Compound	Symmetry	Theory	Atomic volume [A^3/atom]
CaMg5N2Bi2	I4/mmm	PBEsol	17.9